Calculated properties

When RhNi₄ (space group I4/mmm) (+1% biaxial strain in the (001) plane) is calculated with DFT (PBEsol) (remark: doubtful: differences from other cells or methods may come from unequal k-meshes, smearings or other settings), the magnetocrystalline anisotropy per atom (positive favours an easy axis over an easy plane) is 0.009 meV per atom and the MAE density (easy axis if positive) is 0.129 MJ/m³.

When Hf₂MnCo₃ (space group R-3m) (-0.5% biaxial strain in the (0001) plane) is calculated with DFT (PBEsol) (remark: doubtful), the magnetocrystalline anisotropy per atom (positive favours an easy axis over an easy plane) is -0.248 meV per atom and the MAE density (easy axis if positive) is -3.039 MJ/m³.

We ran DFT-LDA on SnVS₂Se₂ (space group P-3m1) (remark: doubtful) and found that its magnetocrystalline anisotropy per atom (positive favours an easy axis over an easy plane) is -0.029 meV per atom.

We ran DFT (PBEsol) on MnCoZn₂ (space group I4/mmm) (remark: doubtful) and found that its magnetocrystalline anisotropy per atom (positive favours an easy axis over an easy plane) is 0.091 meV per atom and its MAE density (easy axis if positive) is 1.187 MJ/m³.

We ran DFT-LDA on MnPd₂Ni (space group P4/mmm) (remark: not the ground state; doubtful) and found that its magnetocrystalline anisotropy per atom (positive favours an easy axis over an easy plane) is -0.007 meV per atom and its MAE density (easy axis if positive) is -0.084 MJ/m³.